r2SCAN+rVV10 gives a surface Ga atom (bonded to 3 As, and to O of the adsorbate; 0.6 Å below the adsorbate-free surface's top heavy atom) beside intact adsorbed MeOH on bare In0.5Ga0.5As(110) (coverage 0.69 per nm²) (remark: the alloy is an ordered stand-in) a shortest bond length Ga-As of 2.45 Å, a longest bond length Ga-As of 2.46 Å and a bond length Ga-O (to the adsorbate) of 2.10 Å.